O adsorbed on monolayer Mo on W(110) after exposure to 3 L of O2 at 300 K was studied in r²SCAN (VASP), where its adsorption energy of the last O atoms equals -4.48 eV and its mean O adsorption energy equals -4.37 eV.